In2 N4 Sn1 Zn1 in I-42m, (110)-oriented surface; r²SCAN; semilocal ionisation energy: 5.50 eV; semilocal electron affinity: 5.39 eV